{"formula": "F7PSi", "sg": "Pmn2_1, #31", "xc": "the Bethe-Salpeter equation for an X-ray absorption spectrum (on r2SCAN's bands)", "BSE absorption cross-section at the first P K-edge peak [Mb]": 1.28}
{"formula": "F18P6W", "sg": "R-3, #148", "xc": "the Bethe-Salpeter equation for an X-ray absorption spectrum (on r2SCAN's bands)", "BSE absorption cross-section at the first P K-edge peak [Mb]": 0.99}
{"formula": "ZnC3H9P2O6N·H2O", "sg": "P-1, #2", "xc": "the Bethe-Salpeter equation for an X-ray absorption spectrum (on r2SCAN's bands)", "remark": "at one of P's 2 sites", "BSE absorption cross-section at the first P K-edge peak [Mb]": 0.66}
{"formula": "F5OPSi", "sg": "Cm, #8", "xc": "the Bethe-Salpeter equation for an X-ray absorption spectrum (on r2SCAN's bands)", "BSE absorption cross-section at the first P K-edge peak [Mb]": 1.15}
{"formula": "F4HP", "sg": "Cmcm, #63", "xc": "the Bethe-Salpeter equation for an X-ray absorption spectrum (on r2SCAN's bands)", "BSE absorption cross-section at the first P K-edge peak [Mb]": 0.59}